DFT results

| crystal | space group | method | formation energy [eV per atom] |
|---|---|---|---|
| BaSr4N2S2 | C2/m, no. 12 | SevenNet-0+D3(BJ) (machine-learned potential) | -1.3 |